Relaxed structures from a DFT study of the gas-phase protolysis MoCl4 + HBr → MoBrCl3 + HCl

They can include metastable forms and fragments. Learned potentials proposed many of the starting structures.

A free molecule (1 Br, 3 Cl and 1 Mo atoms, singlet), relaxed in ωB97X-D3(BJ):
5
pbc="F F F"
Mo -0.017 0.04 0.023
Br 0.817 -1.878 -1.068
Cl -2.114 0.334 -0.642
Cl 0.079 -0.284 2.215
Cl 1.234 1.788 -0.528
